Computed values

Within r2SCAN, the recoil ejection of Cl from the surface of initially bare Ru(0001), then modified (added Cl: 7.9 per nm²) (kick along the outward normal to the Cl atom, which has 3 Cl-Ru bonds to the surface and is outermost, 0.76 nm² cell at 0 K) is found to have a mean length of its Cl-Ru bonds to the surface (before the kick) of 2.69 Å, an atoms-in-molecules (AIM) charge on the kicked Cl before the impulse of -0.44 e and a mean Bader charge on the bonded Ru neighbors before the kick of 0.19 e.